First-principles data

MnTiO4 in #13; r2SCAN+U; density of states effective mass for electrons: 10 m_0; effective DOS N_c (T = 300 K): 8e+20 cm^-3; energy distance to the next-lowest conduction band with the same spin orientation: 0.00 eV; hole effective mass m_h*: 3.4 m_0; effective hole mass for density of states calculations: 5.9 m_0; 300 K effective density of valence-band states N_V: 3.6e+20 cm^-3
C18H16Br2N4 in #14; r2SCAN+rVV10; density of states effective mass for electrons: 4.2 m_0; effective DOS N_c (T = 300 K): 2.1e+20 cm^-3; gap to the next-higher conduction band: 0.00 eV; hole effective mass m_h*: 4.0 m_0; effective hole mass for density of states calculations: 3.7 m_0; 300 K effective density of valence-band states N_V: 1.8e+20 cm^-3